| formula | space group | system | method | remark | result |
|---|---|---|---|---|---|
| BaSeBr | Immm | -4.5% uniaxial strain along [010] | PBEsol | - | strain energy per atom 4.537 meV atom⁻¹; uniaxial tensile stress (negative in compression) -0.932 GPa |
| Ru₂Rh₄In₅Ga | I4mm, tetragonal | +1% uniaxial strain along [110] | PET-MAD-S 1.6 (machine-learned potential) | - | strain energy per atom 0.695 meV atom⁻¹; uniaxial tensile stress (negative in compression) 1.361 GPa |
| ThTeF₂ | Pmmn, orthorhombic | -2.4% uniaxial strain along [001], other dimensions held | r2SCAN | - | strain energy per atom 4.852 meV atom⁻¹; uniaxial tensile stress (negative in compression) -3.382 GPa |
| rhombohedral Al₄C₃ | R3̄m, rhombohedral | -2% biaxial strain in the (10-10) plane | r2SCAN | - | strain energy per atom 11.39 meV atom⁻¹; mean biaxial stress (tension positive) -8.184 GPa |
| Sr₄Ti₃O₁₀ | I4/mmm, tetragonal | +0.8% biaxial strain in the (110) plane | MACE-MPA-0 (machine-learned potential) | - | strain energy per atom 1.498 meV atom⁻¹; mean biaxial stress (tension positive) 2.276 GPa |
| Pb₅S₄Te | R3̄m, rhombohedral | -1% biaxial strain in the (11-20) plane | PBEsol | - | strain energy per atom 1.799 meV atom⁻¹; mean biaxial stress (tension positive) -1.080 GPa |
| BeZn₃Te₄ | P4̄3m, cubic | +1.5% biaxial strain in the (001) plane | MACE-MPA-0 (machine-learned potential) | - | strain energy per atom 2.443 meV atom⁻¹; mean biaxial stress (tension positive) 0.926 GPa |
| LiAgGa₂Te₄ | I4̄, tetragonal | +1.2% uniaxial strain along [110] | r²SCAN+D4 | - | strain energy per atom 0.541 meV atom⁻¹; uniaxial tensile stress (negative in compression) 0.480 GPa |
| Fr₅CuO₂Po | P4/mmm, tetragonal | +1.5% uniaxial strain along [110], other dimensions held | PBEsol | - | strain energy per atom 0.720 meV atom⁻¹; uniaxial tensile stress (negative in compression) 0.397 GPa |
| SrIrZn2 | R3m | -1.5% biaxial strain in the (0001) plane | SevenNet-l3i5 (machine-learned potential) | - | strain energy per atom 6.314 meV atom⁻¹; mean biaxial stress (tension positive) -2.987 GPa |
| Si₇C | Pmm2, orthorhombic | -1.6% uniaxial strain along [100] | vdW-DF2 | - | strain energy per atom 2.638 meV atom⁻¹; uniaxial tensile stress (negative in compression) -2.865 GPa |
| hexagonal ZnTe | P6₃mc, hexagonal | +1.2% biaxial strain in the (0001) plane | PBEsol | - | strain energy per atom 1.963 meV atom⁻¹; mean biaxial stress (tension positive) 1.236 GPa |
| KRbLaYTe4 | P2/m | -0.8% biaxial strain in the (001) plane | PET-OMat-S (machine-learned potential) | - | strain energy per atom 0.783 meV atom⁻¹; mean biaxial stress (tension positive) -0.402 GPa |
| SnPtS4 | P-3m1 | +4.5% uniaxial strain along [1-100], other dimensions held | r²SCAN+D3(BJ) | - | strain energy per atom 20.80 meV atom⁻¹; uniaxial tensile stress (negative in compression) 6.954 GPa |
| WNi4 | I4/m | +2.4% uniaxial strain along [110] | MEAM (force field) | - | strain energy per atom 3.297 meV atom⁻¹; uniaxial tensile stress (negative in compression) 3.328 GPa |
| hcp Mg | - | -3.6% uniaxial strain along [11-20], other dimensions held | PBEsol | doubtful | strain energy per atom 6.200 meV atom⁻¹ |